First-principles data

Formula	Case	Functional	Remark	Result
the reaction CH3NCH* → CH2NCH* + H* on Si-terminated TaSi2(10-12)	-	harmonic transition-state theory on RPBE//rev-vdW-DF2	-	lg(k_fwd/s⁻¹) at 200 °C 0.3; lg(k_fwd/s⁻¹) at 300 °C 2.5; lg(k_fwd/s⁻¹) at 400 °C 4.0
dissociation of Mo(NH2)Cl2* into MoCl2* and NH2* on Mo/N-terminated β-Mo2N(001)	-	harmonic transition-state theory on rev-vdW-DF2	this method missed its lab check on barriers	lg(k_fwd/s⁻¹) at 200 °C 5.7; lg(k_fwd/s⁻¹) at 300 °C 7.0; lg(k_fwd/s⁻¹) at 400 °C 7.9; log10 of the reverse reaction rate per site in s⁻¹ at unit coverages and 300 °C 8.4
reaction Rh(acac)(cod)* → Rh(cyclo[CH2CH2CHCHCH2CHCHCH])(acac)* + H* on Rh(111) precovered with 1.3 acac per nm²	1.57 nm² cell, acac: acetylacetonate, cod: 1,5-cyclooctadiene	harmonic transition-state theory on optB88-vdW//rev-vdW-DF2	the same calculation in rev-vdW-DF2 missed its lab check on clean surfaces' barriers; may be too fast, as any rise to the separated fragments isn't counted	lg(k_fwd/s⁻¹) at 200 °C 4.2; lg(k_fwd/s⁻¹) at 300 °C 5.7; lg(k_fwd/s⁻¹) at 400 °C 6.8
the reaction SiH4* + Cl* → SiH3* + HCl* on Si-terminated CoSi2(111)	-	harmonic transition-state theory on r2SCAN+rVV10//rev-vdW-DF2	the same calculation in rev-vdW-DF2 missed its lab check on barriers; an adsorbed state has a lower form, perhaps behind a barrier; only an estimate, as no saddle converged	log10 of the forward rate constant in site⁻¹ s⁻¹ at 200 °C and unit coverages 6.8; log10 of the forward rate constant in site⁻¹ s⁻¹ at 300 °C and unit coverages 7.7; log10 of the forward rate constant in site⁻¹ s⁻¹ at 400 °C and unit coverages 8.4
the reaction CH3C(CH)NCCH* → CH3C(C)NCCH* + H* on Co/Si-terminated CoSi(100)	-	harmonic transition-state theory on rev-vdW-DF2	this method missed its lab check on barriers	lg(k_fwd/s⁻¹) at 200 °C 1.0; lg(k_fwd/s⁻¹) at 300 °C 3.2; lg(k_fwd/s⁻¹) at 400 °C 4.7; log10 of the reverse reaction rate per site in s⁻¹ at unit coverages and 300 °C 7.5
the reaction CH3C(CH3)OH* → CH3C(CH3)O* + H* on W(110)	-	harmonic transition-state theory on r2SCAN+rVV10//rev-vdW-DF2	the same calculation in rev-vdW-DF2 missed its lab check on barriers	lg(k_fwd/s⁻¹) at 200 °C 8.3; lg(k_fwd/s⁻¹) at 300 °C 9.1; lg(k_fwd/s⁻¹) at 400 °C 9.7; log10 of the reverse reaction rate per site in s⁻¹ at unit coverages and 300 °C -5.4
Al(CH3)I* dissociation to AlI* + CH3* on Al3Ta(110)-Al	-	harmonic transition-state theory on optB88-vdW//rev-vdW-DF2	the same calculation in rev-vdW-DF2 missed its lab check on barriers; the saddle has no imaginary mode on a rigid slab; the surface itself rearranges	lg(k_fwd/s⁻¹) at 200 °C 3.6; lg(k_fwd/s⁻¹) at 300 °C 5.0; lg(k_fwd/s⁻¹) at 400 °C 6.1
CCO* → C2* + O* on Co(0001)	-	harmonic transition-state theory on RPBE//rev-vdW-DF2	-	lg(k_fwd/s⁻¹) at 200 °C -13.2; lg(k_fwd/s⁻¹) at 300 °C -8.8; lg(k_fwd/s⁻¹) at 400 °C -5.7; log10 of the reverse reaction rate per site in s⁻¹ at unit coverages and 300 °C -2.8